Calculated properties

1. MgMnV(PO4)2F2 (P-1): r2SCAN+U shifted to the HSE06 gap absorption coefficient at 589 nm from direct transitions 13 per μm
2. Ti4Mn3Co (P4/mmm): r2SCAN+SOC magnetocrystalline anisotropy constant -0.14 MJ/m³, magnetocrystalline anisotropy energy -0.023 meV per magnetic atom
3. Sc$_5$Ni$_4$Ir (P4/mmm), 193Ir Mössbauer spectrum: DFT-r2SCAN Ir quadrupole splitting 0.80 mm/s, electric field gradient V$_{zz}$ at Ir 5.19 ×10²¹ V/m², electric field gradient asymmetry η at the iridium nucleus 0.00
4. CrVI6 (C2/c): r2SCAN+SOC V orbital moment for magnetization along the b axis -0.006 μB, orbital magnetic moment of chromium with spins along [103] 0.057 μB, orbital magnetic moment of vanadium with spins along [103] -0.010 μB
5. PdAuSb (I4mm): DFT-r2SCAN electric field gradient V$_{zz}$ at Au -13.1 ×10²¹ V/m², electric field gradient asymmetry η at the gold nucleus 0.00
6. Zr$_6$FeZn$_5$ (Immm): r2SCAN+SOC Fe orbital moment for magnetization along the b axis 0.034 μB, Fe orbital moment for magnetization along the c axis 0.035 μB
7. Ba$_2$Au$_2$Bi (Immm): r2SCAN+rVV10 electric field gradient V$_{zz}$ at Au 37.2 ×10²¹ V/m², electric field gradient asymmetry η at the gold nucleus 0.35
8. CsIrHBr6 (P1): r2SCAN+rVV10 magnitude of the Ir spin magnetic moment with spin-orbit coupling 0.03 μB